Computed values

WAs$_{2}$Te$_{2}$ (P3m1), start: r²SCAN
functional: GW (G₀W₀@r²SCAN)
computed VBM–CBM gap: 1.08 eV

Li$_{4}$SrSb$_{2}$ (R$\bar{3}$m)
functional: r²SCAN+rVV10 with independent particles and HSE06's gap, at long wavelengths
long-wavelength birefringence in the independent-particle approximation: 0.081
zero-frequency IPA refractive index n(0): 2.85

LaHI$_{2}$ (R3m)
functional: r²SCAN+rVV10
D$_{calc}$: 5.45 g/cm3
formation energy with respect to competing phases: -70 meV per atom
cohesive energy: 3.88 eV atom⁻¹

Be$_{2}$Al$_{2}$S$_{5}$ (C2)
functional: PBEsol
D$_{calc}$: 2.40 g/cm3

La$_{3}$Ge$_{4}$Br (P$\bar{4}$m2)
functional: r²SCAN+rVV10
max. eigenvalue of the ω$_{p}$ tensor: 1.97 eV
middle plasma frequency divided by the lowest: 4.2

Ti4CuGe (I422)
functional: r²SCAN
formation energy from the elements: -0.31 eV atom⁻¹

GeSiON$_{2}$ (Cm)
functional: r²SCAN
D$_{calc}$: 3.78 g/cm3
formation energy with respect to competing phases: 51 meV per atom
cohesive energy: 5.43 eV atom⁻¹

Li$_{3}$PO$_{2}$S$_{2}$ (Pbca)
functional: r²SCAN+rVV10
average volume per atom: 13.7 Å^3/atom